Calculated properties

Crystal; Symmetry; Functional; Result; measured
LiSb4Te7; #164; optB86b-vdW; "crystal density 6.23 g/cm3; formation energy with respect to competing phases 17 meV atom⁻¹; DOS at the Fermi level 0.36 per eV per atom"; -
Hg3Te2Br2; I213; r²SCAN+rVV10; "crystal density 7.70 g/cm3; formation energy with respect to competing phases -57 meV atom⁻¹; cohesive energy E_c 1.87 eV per atom"; density = 7.59 g/cm³ (cubic, calculated from X-ray cell)
PdSO4; P42/m; r2SCAN; "crystal density 4.09 g/cm3; formation energy with respect to competing phases -52 meV atom⁻¹; cohesive energy E_c 4.14 eV per atom"; -
cesium iridium phosphide CsIrP; #129; r2SCAN; "crystal density 6.11 g/cm3; formation energy with respect to competing phases -1 meV atom⁻¹; DOS at the Fermi level 0.48 per eV per atom"; -
BaB2Se6; #64; r²SCAN+rVV10; "crystal density 4.71 g/cm3; formation energy with respect to competing phases 5 meV atom⁻¹; cohesive energy E_c 4.14 eV per atom"; -
RbTlSiS3; C2/m; r²SCAN+rVV10; "crystal density 4.14 g/cm3; formation energy with respect to competing phases -7 meV atom⁻¹; cohesive energy E_c 3.89 eV per atom"; -
beryllium sulphate; #82; r2SCAN; "crystal density 2.50 g/cm3; formation energy with respect to competing phases -186 meV atom⁻¹; cohesive energy E_c 4.97 eV per atom"; density = 2.443 g/cm³ (tetragonal)
half-Heusler LiMgBi; #216; r²SCAN+rVV10; "crystal density 5.19 g/cm3; formation energy with respect to competing phases -78 meV atom⁻¹; cohesive energy E_c 2.52 eV per atom"; -